rev-vdW-DF2 predicts that CH on C-precovered Rh(111) (4.0 C/nm²) (slab area 1.01 × 10⁻¹⁴ cm² per cell) (remark: this method missed its lab check on clean surfaces) has a formation energy (against CH4(g) and H2(g)) of 0.89 eV and a change in adsorption energy from the clean surface (positive if weaker) of 0.30 eV.

r²SCAN+rVV10//rev-vdW-DF2 gives O atom adsorbed on the Pt(111) surface (remark: the same calculation in rev-vdW-DF2 missed its lab check) a formation energy (against H2O(g) and H2(g)) of 0.97 eV.

optB88-vdW//rev-vdW-DF2 predicts that CH3CCHC(CH2)O on Co/Si-terminated CoSi(100) with 15.4 preadsorbed Si atoms per nm² (slab area 1.17 × 10⁻¹⁴ cm² per cell) (remark: the same calculation in rev-vdW-DF2 missed its lab check on clean surfaces; the surface itself rearranges) has a formation energy (against CH4(g), H2O(g) and H2(g)) of 4.03 eV and a change in adsorption energy from the clean surface (positive if weaker) of -0.33 eV.

RPBE//rev-vdW-DF2 predicts that adsorbed [Ir(acac)(CO)] on the (211) surface of iridium (acac: acetylacetonate) (remark: the same calculation in rev-vdW-DF2 missed its lab check) has a formation energy (against Ir(s), CH4(g), H2O(g) and H2(g)) of 7.07 eV.

DD-PBE0 gives interstitial molecular O2 in low-density amorphous InGaZnO4 (ρ = 5.24 g/cm³) (next to a cavity, relaxed structure at charge 0: triplet-state O2, first O not metal-bound, second O bound to Zn at 2.40 Å, EF = EC, O2 gas reference) (remark: a learned potential made the glass; not checked against measurements, and a related check on crystals missed; without dispersion; one site in one model) a formation energy (charge 0) of 0.19 eV, a formation energy (charge -1) of -0.90 eV and a formation energy (charge -2) of -1.55 eV.

rev-vdW-DF2 gives CCHCH2CHCCH2CH2CHO adsorbed on Ru(0001) (remark: this method missed its lab check) a formation energy (against CH4(g), H2O(g) and H2(g)) of 6.47 eV.

RPBE//rev-vdW-DF2 predicts that CH2NH2 adsorbed on the Mo (321) facet (remark: the same calculation in rev-vdW-DF2 missed its lab check) has a formation energy (against CH4(g), NH3(g) and H2(g)) of 0.48 eV.

RPBE//rev-vdW-DF2 predicts that CH2C* on Al-terminated Al3Ti(110) (remark: the same calculation in rev-vdW-DF2 missed its lab check) has a formation energy (against CH4(g) and H2(g)) of 3.01 eV.

optB88-vdW//rev-vdW-DF2 gives SiF2N(CH3)2 adsorbed on Si-terminated tetragonal WSi2(112) (remark: the same calculation in rev-vdW-DF2 missed its lab check) a formation energy (against CH4(g), NH3(g), SiH4(g), HF(g) and H2(g)) of -2.95 eV.

HSE06 (relaxed in HSE06) gives a-In-Ga-Zn-O (In:Ga:Zn = 2:2:1) containing an F_i defect (site where it relaxes to a fluoride ion in the -1 charge state, d(F–In) = 2.12, 2.18, 2.60 Å, EF = EC, μ_F = ½E(F2)) (remark: a learned potential made the glass; not checked against measurements; one site in one model) a formation energy (charge -1) of -2.99 eV.

HSE06 (relaxed in HSE06) predicts that interstitial O in amorphous In-Ga-Zn oxide (In:Ga:Zn = 2:3:1) (at a site where it rests at charge 0 as a peroxide ion, with O bonded to In at 2.10 Å, In at 2.13 Å, and O bonded to Ga at 1.91 Å, In at 2.33 Å, Fermi level at the conduction band minimum, against ½O2) (remark: a learned potential made the glass; not checked against measurements, and a related check on crystals missed; one site in one model; a lower form of another sort isn't counted) has a formation energy (charge -1) of 0.45 eV.

rev-vdW-DF2 predicts that SiOH on tetragonal MoSi2(112) with Si termination (remark: this method missed its lab check; the surface itself rearranges) has a formation energy (against H2O(g), SiH4(g) and H2(g)) of -0.97 eV.

HSE06 (relaxed in HSE06) gives an O-O dimer formed by self-trapped holes (peroxide, defect charge +2) in an amorphous oxide with cation ratio In:Ga:Zn = 10:1:1 (no more than a few Å from an O site at the VB top that originally had one Zn–O bond of 1.91 Å and In–O bonds of 2.09 and 2.11 Å, Fermi level at Ec, defect-free film taken as zero) (remark: a learned potential made the glass; not checked against measurements, and a related check on crystals missed; one site in one model) a formation energy (charge +2) of 2.28 eV.

RPBE//rev-vdW-DF2 predicts that SiFI adsorbed on Si-terminated IrSi(011) (axes b < a < c) (remark: the same calculation in rev-vdW-DF2 missed its lab check) has a formation energy (against HF(g), SiH4(g), HI(g) and H2(g)) of -2.83 eV.

RPBE//rev-vdW-DF2 predicts that SiI2CH3* on Si-terminated Mo3Si(110) (remark: the same calculation in rev-vdW-DF2 missed its lab check) has a formation energy (against CH4(g), SiH4(g), HI(g) and H2(g)) of -1.81 eV.

rev-vdW-DF2 gives SiH3SiH2 adsorbed on Co/Si-terminated CoSi2(110) (remark: this method missed its lab check; a bond is so stretched that an adsorbate may be little more than its pieces) a formation energy (against SiH4(g) and H2(g)) of -1.71 eV.